{"formula": "LiAl₇", "sg": "Fm3̄m, No. 225", "xc": "linear response in PBEsol", "electron-phonon mass enhancement parameter λ": 0.41}
{"formula": "Mg₆CBi₂", "sg": "Fm3̄m, No. 225", "xc": "r²SCAN", "bulk modulus K [GPa]": 52}
{"formula": "BeGeP₂", "sg": "Pna2₁, No. 33", "xc": "r²SCAN", "κ_lat along the a axis at 300 K from the phonon Boltzmann equation in r2SCAN [W/(m K)]": 52.95, "component of the lattice thermal conductivity tensor along b at 300 K (DFT-r2SCAN, BTE) [W/(m K)]": 53.48, "lattice contribution to the c-axis thermal conductivity at 300 K from Boltzmann transport theory at the r2SCAN level [W/(m K)]": 53.11, "Λ50 at 300 K (phonon BTE, r2SCAN) [nm]": 483.3, "r2SCAN-BTE orientationally averaged lattice thermal conductivity at 300 K in the isotopically pure limit [W/(m K)]": 63.23, "four-phonon contribution to the total scattering rate of heat-carrying phonons at 300 K (BTE, r2SCAN) [%]": 4.7}
{"formula": "Cs₄BiSb₃", "sg": "P1̄, No. 2", "xc": "r²SCAN", "E_form [eV atom⁻¹]": -0.60}
{"formula": "K₃Bi₂ScS₆", "sg": "P3̄m1, No. 164", "xc": "r2SCAN+rVV10", "E_form [eV atom⁻¹]": -1.30}
{"formula": "ZnTl₂SiP₄", "sg": "I4̄2m, No. 121", "xc": "HSE", "computed smallest direct band-gap energy Eg,dir [eV]": 1.22, "bandgap calculated with spin–orbit coupling (SOC) [eV]": 1.17}
{"formula": "BeWO₄(100) surface", "sg": "I4̄, No. 82", "xc": "r2SCAN+rVV10", "ionization energy [eV]": 8.80}
{"formula": "SiSe", "sg": "P63mc", "case": "(0001) surface", "xc": "r²SCAN", "γ_surf [J/m²]": 0.02}
{"formula": "Y2TiNb3N8", "sg": "Cm", "xc": "r²SCAN", "E_form [eV atom⁻¹]": -1.53}
{"formula": "LiAgSe", "sg": "R-3m", "xc": "r2SCAN+D4", "net spin moment [Bohr magnetons per atom]": 0.00}
{"formula": "Cu₄Si₂SeS₅", "sg": "P1, No. 1", "xc": "r²SCAN", "E_form [eV atom⁻¹]": -0.52}
{"formula": "Hg3MoO4", "sg": "P2/c", "xc": "r2SCAN+rVV10", "ρ_calc [g/cm^3]": 9.16, "energy relative to the most stable decomposition products [meV per atom]": 26, "energy of cohesion [eV atom⁻¹]": 3.65}